formula  space group  system  functional  calculated minimum direct band gap [eV]
monoclinic Cs$_{2}$NaInI$_{4}$  P2/m  under biaxial strain of +2% in the (001) plane  DFT-LDA  2.641